First-principles data

[DFT-r2SCAN] IrLaGe in I41md, -1.6% uniaxial strain along [001]: lattice parameter along the a axis = 4.410 Å, c = 13.98 Å, D_calc = 9.864 g cm⁻³, average nearest-neighbor distance = 2.653 Å, min. Ir–1NN distance = 2.442 Å, longest Ir–X distance (X = first-shell neighbor) = 2.445 Å